First-principles data

Crystal; Space group; Case; Method; Remark; Substitution energy [eV]
D03-ordered Fe3Al; -; Au substituting for Al, 1 of 8 replaced; LDA; doubtful: it includes the strain energy of another functional's geometry; 2.14
ordered ScTe0.5Se0.5; R3m; P substituting for Te, 1 of 7 replaced; HSE06; -; -0.22
Sc4C3; I-43d; Te substituting for Sc, 1 in 16; r2SCAN; -; 4.79
Ba7Bi3O2; I4/mmm; W substituting for Bi (9-fold site), 1 of 6 replaced; PET-MAD-S 1.6 (machine-learned potential); -; 8.37
Ca3Ni2Zn2Sb4; P-3m1; Al substituting for Zn, 1 in 6; r2SCAN+SOC; doubtful: it includes the strain energy of another functional's geometry; -0.17
In2GaAl3As6; P3m1; Sn substituting for In (site 2 of 2), 1 of 8 replaced; r2SCAN; doubtful; 1.32
Sr2PdGa10; I4/mmm; K substituting for Sr, 1 of 4 replaced; r2SCAN; -; 1.45
Ga4As3Bi; C2; Te substituting for As (site 1 of 2), 1 in 18; r2SCAN+SOC; doubtful: it includes the strain energy of another functional's geometry; 0.62
HfCuSn; I4/mmm; Sb substituting for Sn, 1 of 10 replaced; r2SCAN; -; -0.35
La2RuNi3; R-3m; Y substituting for La, 1 of 8 replaced; PBEsol; -; -0.16
UBi2O6; P-3m1; Pb substituting for Bi, 1 in 8; PBEsol; -; 1.21
Nb5Te4; I4/m; Se substituting for Te, 1 of 12 replaced; r2SCAN-L; doubtful: it includes the strain energy of another functional's geometry; -0.59